DFT results

When the reaction CH3C(C)C(CH2)CH3* → CH3C(C)C(CH)CH3* + H* on Ru/Si-terminated CsCl-type RuSi(110) is calculated with r2SCAN+rVV10//rev-vdW-DF2 (remark: not checked against measurements), the energy of reaction with all species adsorbed separately is 0.19 eV.
We ran rev-vdW-DF2 on the reaction MoO(HCl)NCl2* → MoONCl2* + HCl* on Mo/N-terminated β-Mo2N(001) (remark: this method puts whole depositions too far uphill) and found that its energy of reaction with all species adsorbed separately is -0.28 eV.
When the reaction Si(nPr)(OMe)3 → C6H15O3Si* + H* (by C-H scission; Si(nPr)(OMe)3 = trimethoxy(propyl)silane) on clean Cu(111) surface (1.48 nm² cell) is calculated with optB88-vdW//r2SCAN+rVV10 (remark: not checked against measurements), the energy change from isolated reactants to adsorbed products, surface annealed is -0.22 eV.
We ran PBE0-D3(BJ) on r2SCAN+rVV10 geometries on the reaction Si-C + H2 → Si-H + H-C of one molecule with one Si-C bond in hydrogenated amorphous silicon carbonitride (SiCN:H) with 39% H (modelled as Si36N22C28H54) (at one 1.92 Å bond picked for a low transition state, with the attacked Si bonded to 2 N and 2 C, and the leaving C to 1 H and 3 Si at angles of 93°, 102° and 146° to the bond) (remark: the same calculation in r2SCAN+rVV10 missed its lab check on reaction energies; the glass is a bond-switching model) and found that its reaction energy relative to the gas-phase molecule and the pristine glass (negative = exothermic) is -0.46 eV.
When the reaction [C5H13O2Si]* + HfCl4 → Cl* + [C5H13O2Si]HfCl3* at a full inhibitor layer of trimethoxy(propyl)silane (bound by Si(nPr)(OMe)3 + H* → SiC5H13O2* + CH4O; 2.3 per nm²) on monoclinic ZrO2(-111), hydroxylated (4.5 bridging OH per nm²) (1.33 nm² cell) is calculated with ωB97M-V//r2SCAN+rVV10 (remark: not checked against measurements; in the adsorbed product the ligand only bridges to the surface; other bonds change too), the ΔE_rxn (separated reactants → adsorbed products) is -0.41 eV.
When the reaction [C4H9S]* + RuO4 → [C4H9S]ORuO3* at a full inhibitor layer of butanethiol (bound by BuSH → C4H9S* + ½ H2; 5.6 per nm²) on bare (100) face of TiN (1.78 nm² cell) is calculated with rev-vdW-DF2//r2SCAN+rVV10 (remark: not checked against measurements; other bonds change too; the reference layer relaxed to a lower form), the ΔE_rxn (separated reactants → adsorbed products) is -1.72 eV.
When C2H2(a) → 2 CH(a) over Ru(10-11) is calculated with optB88-vdW//rev-vdW-DF2 (remark: not checked against measurements), the energy of reaction with all species adsorbed separately is -1.14 eV.
We ran r2SCAN+rVV10//rev-vdW-DF2 on the reaction Al(N(CH3)2)(MeCp)* → Al(N(CH3)2)* + (MeCp)* on Al/Sc-terminated Al3Sc(111) (remark: this method puts whole depositions too far uphill) and found that its energy of reaction with all species adsorbed separately is -0.25 eV.
When the CH2CCHCCH + O → CHCCHCCH + OH reaction with all species adsorbed on Mo(321) is calculated with RPBE//rev-vdW-DF2 (remark: not checked against measurements), the energy of reaction with all species adsorbed separately is 0.33 eV.
When the reaction InMe3 → InMe2* + Me* (dissociative adsorption) on bare α-Al2O3(0001) (1.37 nm² cell) is calculated with RPBE//r2SCAN+rVV10 (remark: not checked against measurements; other bonds change too), the energy of reaction from isolated reactants to product is -1.30 eV.
We ran ωB97M-V//r2SCAN+rVV10 on the ligand transfer F* + HCOOH → HCOO* + HF, which hands HCOO to the added Al atom (originally bonded to 5 F) on α-AlF3(01-12) with one extra AlF3 formula unit (1.92 nm² cell) (remark: not checked against measurements; the product has a lower form) and found that its reaction energy from the separated reactants to the separated products is 0.51 eV and its E_des(product) is 1.48 eV.
When N2H4(a) → 2 NH2(a) over Ir(211) is calculated with optB88-vdW//rev-vdW-DF2 (remark: not checked against measurements), the energy of reaction with all species adsorbed separately is -2.44 eV.
When the loss of one H atom from adsorbed CH3NCH2CHN(CH3)CH3 to the Ni/Si-terminated NiSi(111) surface, leaving CH3NCH2CHN(CH2)CH3* and H* is calculated with rev-vdW-DF2 (remark: not checked against measurements), the energy of reaction with all species adsorbed separately is -0.17 eV.
We ran r2SCAN on r2SCAN+rVV10 geometries on the reaction Si-N + NH3 → Si-NH2 + H-N of one molecule with one Si-N bond in a-SiOCN containing 11 at.% H (Si40O40N18C10H14 cell) (at one 1.77 Å bond picked as typical, with the attacked Si bonded to 1 O, 2 N and 1 C, and the leaving N to 3 Si at angles of 107° and 122° to the bond) (remark: the same calculation in r2SCAN+rVV10 missed its lab check on reaction energies; the glass is a bond-switching model; other bonds change too) and found that its reaction energy relative to the gas-phase molecule and the pristine glass (negative = exothermic) is 1.69 eV.
We ran HSE06-D3(BJ)//r2SCAN+rVV10 on the reaction [C4H9O3P]H* + Hf(OtBu)4 → [C4H9O3P]Hf(OtBu)3* + tBuOH (Hf(OtBu)4 = tetrakis(tert-butoxo)hafnium) at a full inhibitor layer of butylphosphonic acid (bound by BuPO3H2 + OH* → PC4H10O3* + H2O; 3.4 per nm²), less one molecule per cell, on amorphous SiO2 with 4.1 OH per 100 Å² of surface (1.45 nm² cell) (remark: not checked against measurements; a chelated product may be lower; one patch of a glass that a learned potential made; the slab has a lower form) and found that its ΔE_rxn (separated reactants → adsorbed products) is -2.02 eV and its reaction energy from the separated reactants to the separated products is -1.34 eV.
When the Al–I scission reaction Al(C5H7O2)I2* → Al(C5H7O2)I* + I* (C5H7O2 = acac) on Al/Rh-terminated RhAl(110) (acac: acetylacetonate) is calculated with RPBE//rev-vdW-DF2 (remark: this method puts whole depositions too far uphill; an adsorbate has partly split; a pose with a barely broken bond is lower), the energy of reaction with all species adsorbed separately is 0.01 eV.
We ran rev-vdW-DF2 on SiCl3F(ads) → SiCl3(ads) + F(ads) on Si-terminated tetragonal WSi2(112) (remark: not checked against measurements) and found that its energy of reaction with all species adsorbed separately is -1.28 eV.
When the decomposition CH3NH2* → CH3NH* + H* over Ni-terminated δ-Ni2Si(100), indexed with b < a < c is calculated with r2SCAN+rVV10//rev-vdW-DF2 (remark: not checked against measurements), the energy of reaction with all species adsorbed separately is 0.14 eV.
We ran PBE0-D3(BJ) on r2SCAN+rVV10 geometries on the reaction In-O + HF → In-F + H-O of one molecule with one In-O bond in In2O3 in non-crystalline form (at one 2.24 Å bond picked for a low transition state, with the attacked In bonded to 5 O, and the leaving O to 4 In at angles of 97°, 101° and 135° to the bond) (remark: the same calculation in r2SCAN+rVV10 missed its lab check on reaction energies; a learned potential made the glass; other bonds change too; the search is unsure in glasses with a metal; the molecule falls apart with no barrier) and found that its reaction energy relative to the gas-phase molecule and the pristine glass (negative = exothermic) is -0.76 eV.
When the reaction C2H4* → 2 CH2* on N-terminated ε-TaN(10-11) is calculated with r2SCAN+rVV10//rev-vdW-DF2 (remark: not checked against measurements), the energy of reaction with all species adsorbed separately is -0.22 eV.
When H loss from adsorbed cyclopentadienyl to give cyclo[CCHCHCHCH]* and H* on Al-terminated RuAl(100) is calculated with optB88-vdW//rev-vdW-DF2 (remark: not checked against measurements), the energy of reaction with all species adsorbed separately is 0.32 eV.
We ran r2SCAN+rVV10//rev-vdW-DF2 on the reaction NH3* → NH2* + H* on Si-terminated ZrSi2(021) (axes c < a < b) (remark: not checked against measurements) and found that its energy of reaction with all species adsorbed separately is -1.24 eV.
We ran r2SCAN+rVV10 on the reaction Si-O + H2O → Si-OH + H-O of one molecule with one Si-O bond in Al2SiO5 in non-crystalline form (at one 1.57 Å bond picked for a low transition state, with the attacked Si bonded to 4 O, and the leaving O to 1 Si and 1 Al at an angle of 147° to the bond) (remark: this method missed its lab check on reaction energies; a learned potential made the glass; other bonds change too; the search is unsure in glasses with a metal; the attacked bond doesn't fully break) and found that its reaction energy relative to the gas-phase molecule and the pristine glass (negative = exothermic) is -0.58 eV.
When Ti(N(CH3)2)2Cl2 + AlCl3 → Ti(N(CH3)2)2Cl + AlCl4 (all species adsorbed on Al3Ti(110), Al termination) is calculated with optB88-vdW//rev-vdW-DF2 (remark: this method puts whole depositions too far uphill), the energy of reaction with all species adsorbed separately is 0.49 eV.
When the reaction PH3(g) → PH2* + H* (dissociative adsorption) at neighbouring atoms of two dimers in one row (bare Ge and bare Ge) on clean Si(001)-(2×1) surface (2.36 nm² cell) is calculated with rev-vdW-DF2//r2SCAN+rVV10 (remark: not checked against measurements; the path was followed in a higher electronic state), the energy of the product relative to the separated reactants is -1.02 eV.
We ran optB88-vdW//rev-vdW-DF2 on the reaction tmeda* → CH3N(CH3)CH2CHN(CH3)CH3* + H* on Al/Co-terminated CoAl(110) (tmeda: tetramethylethylenediamine) (remark: not checked against measurements) and found that its energy of reaction with all species adsorbed separately is -0.39 eV.
When the reaction O-H* + Mo(PhEt)2 → O-Mo(PhEt)(PhEt·H)* (Mo(PhEt)2 = bis(ethylbenzene)molybdenum) on amorphous Ta2O5 with 4.7 OH per nm² (1.27 nm² cell) is calculated with HSE06-D3(BJ)//r2SCAN+rVV10 (remark: not checked against measurements; one patch of a glass that a learned potential made; the path runs on past a lower product; the slab has a lower form), the ΔE_rxn (separated reactants → adsorbed products) is -0.93 eV.
When the (CH3)3CN + O → CH3C(CH2)(CH3)N + OH reaction with all species adsorbed on W(110) is calculated with RPBE//rev-vdW-DF2 (remark: not checked against measurements), the energy of reaction with all species adsorbed separately is 1.17 eV.
When the etch step (*Si)GeH2F → *SiF + GeH2(g) (GeH2 leaving) on Si(111) with a monolayer of H (one on each outermost Si atom) (1.15 nm² cell) is calculated with HSE06-D3(BJ)//r2SCAN+rVV10 with a CCSD(T) cluster correction (remark: r2SCAN+rVV10 missed its lab check on desorption), the reaction energy for infinitely separated products is 1.53 eV.
We ran rev-vdW-DF2//r2SCAN+rVV10 on the reaction O-H* + MoO2Cl2 → O-MoO2Cl* + HCl at a full inhibitor layer of 3-hexyne (bound by hexyne + H* → C6H11*; 2.5 per nm²) on amorphous HfO2 with 6.7 OH per 100 Å² of surface (1.19 nm² cell) (remark: not checked against measurements; one patch of a glass that a learned potential made) and found that its reaction energy from the separated reactants to the separated products is 0.46 eV.
We ran HSE06-D3(BJ)//r2SCAN+rVV10 on the reaction MoO2Cl2 → MoO2Cl* + Cl* at a full inhibitor layer of (dimethylamino)trimethylsilane (bound by SiMe3(NMe2) + H* → SiC3H9* + C2H7N; 3.4 per nm²), less one molecule per cell, on amorphous InGaZnO4 with 6.9 OH per 100 Å² of surface (1.16 nm² cell) (remark: not checked against measurements; one patch of a glass that a learned potential made; the slab has a lower form) and found that its ΔE_rxn (separated reactants → adsorbed products) is -2.03 eV.
We ran rev-vdW-DF2 on the fragmentation of cyclo[C(CH2CH3)(SiCl3)CHCHCHCH] into ethylcyclopentadienyl and SiCl3 (all species adsorbed) on the (011) plane of IrSi (Si termination, axes ordered b < a < c) (remark: not checked against measurements) and found that its energy of reaction with all species adsorbed separately is -0.93 eV.